Calculated properties

According to PBEsol, gamma-TeO2 (under uniaxial strain of +2% in the [001] direction, other dimensions fixed) has a hole mass (harmonic mean over directions) of 3.300 m_e, a median energy of the optical transitions of 5.925 eV, an energy relative to the unstrained cell of 0.599 meV/atom and a uniaxial stress, positive in tension of 0.941 GPa.